Calculated properties

With DD-r2SCANH, we obtain for In_Sr (12-fold site) in Ruddlesden–Popper Sr3Ti2O7 (1 in 6) (remark: doubtful) a total magnetic moment per cell of 0.500 μB and a largest single-site spin moment (m_max) of 0.247 μB.

Calculations on H_i⁰ in SrCuO6I in #149 (27-atom cell) with DFT-r2SCAN (remark: doubtful: two programs disagree under PBEsol) yield a total magnetic moment per cell of 5 μB and a largest single-site spin moment (m_max) of 1.020 μB.

With BEEF-vdW, we obtain for Zn_Ga⁰ in ZnGaNO in #26 (32-atom cell) a total magnetic moment per cell of 0.907 μB and a largest single-site spin moment (m_max) of 0.135 μB.

Calculations on Ca_In in InGaO3 II (1 in 6) with DFT-r2SCAN yield a total magnetic moment per cell of 1.002 μB and a largest single-site spin moment (m_max) of 0.073 μB.